Computed values

amorphous InGaZnO4 quenched at 3 K/ps, In atom (neighbours O at 2.05, 2.14, 2.29 and 2.41 Å; nearest metal Ga at 3.03 Å; 2.38 Å from the defect) with the most spin in its sphere at an O vacancy holding one H (charge 0; as H on metal; the missing O was bonded to 2 In, 1 Ga and 1 Zn; nearest metals In at 1.6 Å, Ga at 2.3 Å, Zn at 2.3 Å, In at 2.4 Å and Ga at 3.4 Å) by r²SCAN (remark: a learned potential made the glass; it may ionize in a larger cell; this form is never the stable one in HSE06) -> net s spin on the atom (in its PAW sphere) 0.223 electrons, net p spin on the atom (in its PAW sphere) 0.108 electrons, net d spin on the atom (in its PAW sphere) -0.006 electrons